heavily doped ZnSe (F-43m) with 3.12% substitution of Se by Br ([Br] = 6.9×10²⁰ cm⁻³), neutral dopants in a periodic supercell, lattice constants fixed at the undoped r2SCAN values, -43m site symmetry / r2SCAN (remark: not checked against measurements) / mean bond distance between the bromine atom and its first neighbours: 2.680 Å / off-centre displacement of bromine: 0.00 Å / average bond length of the replaced host atom before doping: 2.454 Å